First-principles data

1. Ge5SiN8 (I-4): PET-MAD-S 1.6 (machine-learned potential) G_VRH 117.5 GPa, isotropic Young's modulus in the Voigt–Reuss–Hill (VRH) scheme 299.1 GPa, c11 307.1 GPa, c12 175.2 GPa, c13 174.7 GPa, c33 313.2 GPa
2. CdZn2S2Te (#156), (11-20) biaxial strain, ε = -0.5%: Stillinger-Weber (force field) volume 24.0 Å³ per atom
3. MgBi2 intermetallic (#191): PBE+D3 volume 29.9 Å³ per atom
4. ordered Sr0.5Ca0.5ZrO3 (#121): SevenNet-0 (machine-learned potential) formation energy per atom -3.24 eV atom⁻¹
5. NaLiAl2O4 (C2221): HSE06@PBE calculated direct band gap 5.832 eV
6. indium copper aluminum oxide InCuAl2O4 (#187), with the lattice vectors of InCuGa2O4: DFT-LDA (remark: without LO-TO splitting) highest-frequency Γ mode without LO–TO splitting 728 cm^-1
7. Rb2Ca2AsSb (P4mm), +1% biaxial strain in the (001) plane: GW (G₀W₀@PBE) calculated bandgap 2.24 eV
8. Y2MnCoPb2 intermetallic (#115): DFT-LDA magnetization M 0.54 Bohr magnetons per atom
9. ordered GeS1.25Te0.25Se0.5 (#8): DFT (r2SCAN) formation energy per atom -0.16 eV atom⁻¹
10. manganese vanadium oxide MnVO4 (#65): MACE-MPA-0 (machine-learned potential) lowest ω_opt(Γ) (< 0 if imaginary) -233.1 cm^-1
11. ordered W0.5Mo0.5 (#166), at 9 GPa: DFT-LDA calculated bandgap 0.00 eV
12. ordered Cd0.5Zn0.5S0.5Se0.5 (#156): DFT (PBE) formation energy per atom -0.67 eV atom⁻¹
13. gallium aluminum nitride GaAl2N3 (#164): DFT (PBE) lattice parameter along the a axis 2.925 angstrom, c-axis length 14.36 angstrom, density 5.174 g/cm³, mean nearest-neighbour (NN) spacing 2.062 angstrom
14. CdGePBi (#160): DFT (r2SCAN) (remark: doubtful) electronic density of states near the Fermi level (within about 0.2 eV) 0.243 states/eV per atom
15. ScSi2NbO8 (#119): MACE-MPA-0 (machine-learned potential) bulk modulus 199 GPa
16. ZrMg3 intermetallic (#221): DFT (PBE) electronic density of states near the Fermi level (within about 0.2 eV) 0.940 states/eV per atom, mean carrier speed at the Fermi energy 3.429 10⁵ m/s
17. ordered Cs0.75Rb0.25F (#65): PET-MAD-S 1.6 (machine-learned potential) volume 26.0 Å³ per atom
18. GeSn2SiO8 (C2/m): DFT (PBE) harmonic mean of the directional hole effective masses 1.428 m₀
19. Nb3Mo3CoAg (R3): DFT (PBE) calculated bandgap 0.00 eV
20. vacancy-ordered double perovskite Cs2SnCl6 (#225), (001) biaxial strain, ε = -1%: PET-OMAD-S+D3(BJ) (machine-learned potential) strain-induced change in total energy 0.451 meV atom⁻¹, mean in-plane normal stress in the tension-positive convention -0.269 GPa
21. LiMgAuSn intermetallic (#216): DFT (PBEsol) c44 43.86 GPa, Poisson's ratio ν_H in the Hill approximation 0.373
22. BiSbSe3, ultrathin sheet, both in-plane lattice constants changed by +2.4%: DFT (PBE) mean nearest-neighbour (NN) spacing 2.904 angstrom, vertical height h between the lowest and highest atoms 6.806 angstrom, distance from selenium to the closest atom in its first coordination shell 2.846 angstrom, longest Se–neighbour distance in the first coordination sphere 3.115 angstrom
23. Pb3HfSnO7 (I4mm): DFT (PBEsol) harmonic mean of the directional hole effective masses 0.792 m₀
24. Ta2NbC3 (P-6): PET-OMat-S (machine-learned potential) formation energy per atom -0.15 eV atom⁻¹
25. W3Ru intermetallic (#10), [010]–[100] shear strain: +1.2%: PET-OMat-S (machine-learned potential) strain-induced change in total energy 0.772 meV atom⁻¹, shear stress component 1.304 GPa
26. IrOTe (P3m1): WC electronic density of states near the Fermi level (within about 0.2 eV) 1.020 states/eV per atom, mean carrier speed at the Fermi energy 2.433 10⁵ m/s
27. Zr10Al7 intermetallic (#162): DFT (PBEsol) density 5.378 g/cm³, mean nearest-neighbour (NN) spacing 2.803 angstrom, lattice parameter along the a axis 8.297 angstrom, c-axis length 5.704 angstrom, average distance from the Al site to its first coordination shell 3.046 angstrom
28. Mg2Cd2ZnHgTe6 (P1): PET-OMAD-S (machine-learned potential) formation energy per atom -0.48 eV atom⁻¹
29. ordered LiTa0.5Nb0.5O3 (#146), -1.6% uniaxial deformation along [0001]: DFT (PBE) lattice parameter along the a axis 5.211 angstrom, c-axis length 13.74 angstrom, density 5.918 g/cm³, mean nearest-neighbour (NN) spacing 1.942 angstrom, distance from tantalum to the closest atom in its first coordination shell 1.915 angstrom, longest Ta–neighbour distance in the first coordination sphere 2.101 angstrom
30. ordered Sb2S1.5Te1.5 (#10): MACE-MPA-0+D3(BJ) (machine-learned potential) bulk modulus 30 GPa
31. WRu2Al intermetallic (#225): DFT (PBEsol) lowest ω_opt(Γ) (< 0 if imaginary) 148.4 cm^-1
32. iron magnesium sulfide FeMg3S8 (#148): WC (remark: doubtful: the gap is so narrow that the bands may be inverted) effective mass of electrons 1.45 m₀